At the r2SCAN level, ω-Fe shows a net magnetization of 2.82 μB/atom. When Fe (bcc α) is measured, the saturation moment per atom is 2.2 μB.
At the r2SCAN+rVV10 level, full-Heusler MnCo2Sb (at 3 GPa) shows a net magnetization of 1.50 μB/atom.
According to PBEsol, Gd3TiO (space group P-4m2) (remark: doubtful) has a net magnetization of 0.00 μB/atom.
According to PBEsol, ZnFe3 (space group Cmmm, orthorhombic) (remark: doubtful) has a net magnetization of 0.66 μB/atom.